Simulation summary

GGA-PBEsol predicts that a neutral Cu interstitial in HfCu2Al (P63/mmc) (32-atom cell, from the pure elements) has a formation energy of 0.25 eV.